r²SCAN+rVV10 run on non-crystalline HfO₂ with 6.7 surface OH groups per square nanometer, reaction O-[C3H9Si]* + Hf(MeCp)2Me(OMe) → O-Hf(MeCp)2(OMe)* + [C3H9Si]Me (Hf(MeCp)2Me(OMe) = methoxo(methyl)bis(methylcyclopentadienyl)hafnium) at a full inhibitor layer of (dimethylamino)trimethylsilane (bound by SiMe3(NMe2) + H* → SiC3H9* + C2H7N; 2.5 per nm²), less one molecule per cell,, 1.19 nm² surface unit cell (remark: not checked against measurements; one patch of a glass that a learned potential made) finished: ΔE_rxn (separated reactants → adsorbed products) = -1.54 eV, reaction energy from the separated reactants to the separated products = -0.95 eV